{"compound": "Au at the Σ3 (110) twist grain boundary in bcc Mo", "system": "substituting on the most compressed Mo site, one solute atom per 0.84 nm²", "method": "r²SCAN", "remark": "this method missed its lab check", "segregation energy from a substitutional site in bulk Mo (negative if bound) [eV]": 0.05}
{"compound": "Ni at the Mo(110)/TiN(111) coincidence interface with N-terminated TiN", "system": "solute on an Mo site 2.9 Å from the interface, one per 0.98 nm², 14:13 cell match, 0.8° rotation, TiN strain 0.2% and -2.7%", "method": "r²SCAN", "remark": "not checked against measurements; an idealized interface, with no sites tried inside the TiN", "segregation energy from a substitutional site in bulk Mo (negative if bound) [eV]": -0.54}